DFT results

At the r2SCAN+rVV10//rev-vdW-DF2 level, the reaction Ru(acac)* + H* → Ru* + Hacac* on Ru(10-15) (Hacac: acetylacetone (enol), acac: acetylacetonate) (remark: the same calculation in rev-vdW-DF2 missed its lab check; the saddle is only one stage's, and another may be higher; DFT didn't follow the whole path) shows an activation energy relative to the separately adsorbed reactants of 1.97 eV.